Simulation summary

When Sr4MgRh3O12 (Im-3m) is calculated with r2SCAN, the quadrupole asymmetry parameter for rhodium is 0.00.
We ran r2SCAN+U+rVV10 on CsYFeCl6 (C2) and found that its V/N is 32.8 Å³ per atom.
When Rb3Gd(PO4)2 (P-3m1) is calculated with r2SCAN, the mh (∥ ab) is 7.7 m₀ and the mh* along c is 3.9 m₀.
We ran r2SCAN on monoclinic Pr2SiO4Te and found that its NN Si–O separation is 1.61 Å, its NN Pr–O separation is 2.41 Å and its NN Pr–Te separation is 3.21 Å.
When rhodium diarsenide (P21/c) is calculated with r2SCAN, the modulus of rigidity is 91.6 GPa, the E-modulus is 228 GPa, the ν is 0.24, the crystal density is 8.01 g/cm3, the bulk modulus is 145 GPa and the universal anisotropy is 0.58. In the lab, it shows a density of 8.15 g/cm³ (CoSb2 type, X-ray density, X-ray diffraction).
When TiIr2Zn (Fm-3m) is calculated with r2SCAN, the density of states at the Fermi level with spin-orbit coupling is 0.08 per eV per atom and the cohesive energy including spin-orbit coupling is 5.50 eV per atom.
When NbNiRhGa (I-4m2) is calculated with r2SCAN, the average volume of niobium atoms by Bader partitioning is 13.0 Å3, the average volume of nickel atoms by Bader partitioning is 12.7 Å3, the average volume of rhodium atoms by Bader partitioning is 17.5 Å3 and the average volume of gallium atoms by Bader partitioning is 13.1 Å3.
When Rb2PbNb2O7 (Imm2) is calculated with r2SCAN + SOC, the energy separation of the spin-split valence bands is 0.00 meV, the linear spin-splitting coefficient for holes is 0.08 eV Å, the magnitude of the conduction-band spin splitting is 30 meV and the CB spin-splitting coefficient α is 0.14 eV Å.